First-principles data

With DFT (PBEsol), we obtain for C diffusion along the Cu(111)/N-terminated TiN(111) coincidence interface (matched at 4:3 surface cells, rotated by 30°, TiN strained by -2.4% and -2.4%) (remark: the same calculation in r2SCAN missed its lab check; an idealized interface) an excess energy of C on a substitutional site over the most favorable C configuration there of 0.00 eV and an E(C_i) − E(most stable C state there) of 0.11 eV. With r2SCAN meta-GGA, we obtain for C diffusion along the coincidence interface of Mo(001) with TiN(001) (matched at 8:9 surface cells, rotated by 45°, TiN strained by -0.7% and -0.7%) (remark: this method missed its lab check; an idealized interface) an excess energy of C on a substitutional site over the most favorable C configuration there of 1.30 eV and an E(C_i) − E(most stable C state there) of 0.00 eV. Calculations on C diffusion along the coincidence-site-lattice interface between Cu(111) and β-Si3N4(0001) (matched at 9:1 surface cells, rotated by 0°, Si3N4 strained by -0.3% and -0.3%) with RPBE (remark: the same calculation in r2SCAN missed its lab check; an idealized interface) yield an excess energy of C on a substitutional site over the most favorable C configuration there of 0.50 eV and an E(C_i) − E(most stable C state there) of 0.00 eV.